First-principles data

| Compound | Case | Method | Remark | Result |
|---|---|---|---|---|
| 4H-SiC | Mg substituting for Si paired with the C vacancy, 4H polytype, charge -1, spin 1/2, on the hexagonal site of C and the quasi-cubic site of Si, about Cs symmetry, nucleus: Si with 4 C at 1.88 to 1.89 Å, 6.26 Å from the atom with the most spin, mean of 2 alike | DD-PBE0 on HSE06 geometries | - | net spin on the atom (in its Voronoi cell) 0.010 electrons |
| La_Mo in free-standing monolayer 2H-MoS2 | - | DFT-HSE06 | not checked against measurements | formation energy when neutral (from double-hcp La and bcc Mo) 2.87 eV |
| O(2×1)/Mo(110) with threefold-hollow adsorption at θ_O = 0.5 | B atom (in BH3; bonded to 3 H, and to O and Mo of the surface) of reacted B2H6 (split into B2H5 (on Mo and O) and H (on Mo)), θ = 0.89 nm⁻² | RPBE ΔSCF on r2SCAN+rVV10 geometries | not checked against measurements; other products may be lower | core-level B 1s binding-energy shift (relative to B bonded to 4 H and B in gaseous B2H6, after adding the adsorbate-free surface's work function) -2.00 eV |
| amorphous InGaZnO4 | Ga atom (with a share of the trapped electrons; neighbours O at 1.85, 1.88 and 1.89 Å; nearest metal Zn at 2.48 Å; 1.71 Å from the defect) at an O vacancy (charge 0; the missing O was bonded to 1 Ga and 2 Zn; nearest metals Zn at 1.6 Å, Ga at 1.7 Å, Zn at 1.8 Å, Zn at 2.7 Å and Zn at 3.3 Å) | r2SCAN ΔSCF | not checked against measurements; a learned potential made the glass | core-level Ga 2p binding-energy shift (relative to its element's mean in the defect-free film) -0.42 eV |
| the gas-phase reaction Hf(N(CH3)2)3Cp + C6H5OH → Hf(OC6H5)(N(CH3)2)3 + CpH | second reactant: a molecular model of a phenolic hydroxyl; surface modeled: an oxidised carbon mask, or a resist | ωB97X-D3(BJ) | - | Hf-O distance (new bond in the first product) 2.00 Å; Hf-O Mayer bond order (new bond in the first product) 0.91; Hirshfeld charge on the Hf in the first product 0.73 e; H-C distance (new bond in the second product) 1.11 Å; H-C Mayer bond order (new bond in the second product) 0.92 |
| formation of CH3COOH and Si(OH)3(OCH3) from CH3C(O)OOH and Si(OH)3(CH3) in aqueous solution | pure water as a continuum only, non-dissociated solutes at 1 mol/L | PBE0-D3(BJ)/SMD//B3LYP-D4 | checked against only a few measurements | Gibbs energy of reaction at 25 °C -321.0 kJ/mol |
| thermal atomic layer deposition of WSi2 from W(CH3)6 followed by Si3H8 on the Si-terminated (112) surface of tetragonal WSi2 | doses: 10 Pa for 2 s then 100 Pa for 10 s, with 5 s purges | a mean-field microkinetic model on rev-vdW-DF2 (worse than guessing on published processes) | this model missed its lab check; growth from the precursor alone may be false; the model has no sink for the precursor's carbon, so any that stays limits growth; saturation is unsure, as dense layers rebuild the surface; no growth of WSi2, with solid C favoured; that may be false, as this functional puts deposition too far uphill; not yet steady | net Si growth per cycle (200 °C) 0.0061 atoms/nm²; net W growth per cycle (200 °C) 0.00 atoms/nm² |
| amorphous Si3N4 surface with 4.3 NH2 nm⁻² and 4.3 NH nm⁻² | reaction NH2* + BuCCH → C6H9* + NH3 (BuCCH = 1-hexyne), lateral cell area: 1.16 nm² | rev-vdW-DF2//r2SCAN+rVV10 | not checked against measurements; its edge-sharing tetrahedra may be unusually reactive; one patch of a glass that a learned potential made; the slab has a lower form | reaction energy (from the separated reactants to the adsorbed products) -0.32 eV; reaction energy (from the separated reactants to the separated products) 0.00 eV; desorption energy of the gaseous product 0.32 eV |